Computed values

ferroelectric orthorhombic HfO2, (N_O + Ta_Hf) complex, lowest-energy structure taken separately for each charge; HSE (remark: not checked against measurements); charge-state -1 relaxation volume, Fermi level pinned to the valence band edge: 1.4 Å3; Ω_rel for q = -1 with E_F at the conduction-band minimum: 0.0 Å3
Al at the Σ19 (331)[1-10] symmetric tilt grain boundary in fcc Cu, substituting for Cu, 3.59 solute atoms per nm²; r²SCAN; nearest-neighbor Al-Al distance (shortest): 2.53 Å; closest Al-Cu approach: 2.58 Å; increase in normal expansion over the pure, solute-free grain boundary: 0.05 Å
α-cristobalite SiO2(101) with 4.9 single silanols per nm², reaction O-InMe2* + H2O2 → O-InMe(OMe)* + H2O (oxidant's insertion; following O-H* + InMe3 → O-InMe2* + CH4; the grafted In is bonded to one O and one OH of the surface), 1.63 nm² cell; transition-state theory on HSE06-D3(BJ)//r2SCAN+rVV10 (remark: not checked against measurements; a higher saddle may lie on the way; other bonds change too); log10 of the rate constant (s⁻¹) for reaction from the adsorbed state at 300 °C: 1.3; log10 of the rate constant (s⁻¹) for reaction from the adsorbed state at 400 °C: 3.2
interstitial Mo in amorphous MgSiO3, defect charge +2, E_F at mid-gap, mean over cells (lowest-energy site in each); HSE06 on r2SCAN geometries (remark: not checked against measurements; a learned potential made the glass; the glass settled further in some cells); E_sol vs. isolated Mo atom: -2.91 eV
hafnon (HfSiO4), P_O center; r2SCAN with HSE06 band edges (remark: an unsure finite-size correction; the host's gap may be too narrow; this method missed its lab check); charge-state transition level (+7/+5) referenced to the VBM: 1.26 eV; charge-state transition level (+7/+5) under the CBM: 5.98 eV
β-Si3N4, Tc_Si center, charge +2, spin 1/2, about Cs symmetry, nucleus: Si with 4 N at 1.71 to 1.79 Å, 3.16 Å from the atom with the most spin; HSE (remark: the isotropic part lacks core polarization); A_iso(²⁹Si): -8.61 MHz; axial spin-dipolar term b of the ²⁹Si A-tensor (A∥ = a_iso + 2b): -1.64 MHz
oxidative addition Pt(PF3)3(g) + CH4(g) → PtH(CH3)(PF3)3(g); PBE0-D3(BJ)//ωB97X-D3(BJ) (remark: the same calculation in ωB97M-V missed its lab check on activation energies); H(TS) − H(separated reactants) at 298 K on the singlet (S = 0) surface: 123.2 kJ/mol
Ti(cyclo[CCHCHCHCH])(N(CH3)2)3 adsorbed on Si/Ti-terminated C54-TiSi2(131) (axes a < b < c); rev-vdW-DF2 (remark: an adsorbate's ring lies on the surface, and has nearly left its metal; some starts fell apart, so it may be short-lived); Bader charge on the adsorbate (net): -0.77 e; work function change upon adsorption at one adsorbate per 1.84 nm²: -0.67 eV; top harmonic vibrational frequency of the adsorbed species: 3142 cm^-1
gaseous RhH2F, name: fluorodihydridorhodium; G0W0@ωB97X-D3(BJ)//ωB97X-D3(BJ) (remark: not checked against measurements; a species has a lower, rearranged form); IE of occupied level 7, numbered from the top with degenerate levels merged: 34.1 eV
amorphous 3:2:1 indium-gallium-zinc oxide, Ga atom (neighbours O at 1.82, 1.88 and 1.94 Å; H at 1.52 Å; nearest metal Zn at 2.77 Å; 1.52 Å from the defect) at an O vacancy holding one H (charge -1; as H on metal; the missing O was bonded to 1 In, 1 Ga and 1 Zn; nearest metals In at 1.7 Å, Ga at 1.8 Å, Ga at 2.7 Å, Ga at 3.1 Å and In at 3.7 Å); r2SCAN ΔSCF (remark: not checked against measurements; a learned potential made the glass; metals trap two of the electrons, and in HSE06 such forms are almost never as stable as charge +1; includes a lasting rearrangement of the glass; without the cell's charged background, about 0.2 eV higher per unit of positive charge); Ga 2p core-level binding energy shift relative to the Ga average in the defect-free film: 0.05 eV
Pt [Fm-3m], S_i at the 1/2⟨110⟩ 60° dislocation, 1/2⟨110⟩(111) slip system, dislocation line along ⟨110⟩, one defect every 8.3 Å along the dislocation; GGA-PBEsol; shortest interatomic distance to S in the bulk crystal: 2.18 Å; Löwdin charge of S in the bulk: 0.36 e
amorphous In-Zn oxide (In:Zn = 2:1), O atom (bonded to 3 In; 3.53 Å from the defect) at interstitial H (charge -1; as a hydroxyl; nearest metals In at 2.4 Å, In at 2.7 Å, In at 2.7 Å, In at 3.3 Å and In at 3.4 Å); LAK on r2SCAN geometries (remark: such values missed their lab check; a learned potential made the glass; it may ionize in a larger cell; metals trap two of the electrons, and in HSE06 such forms are almost never as stable as charge +1); electric quadrupole coupling constant C_Q of the O-17 nucleus: 3.84 MHz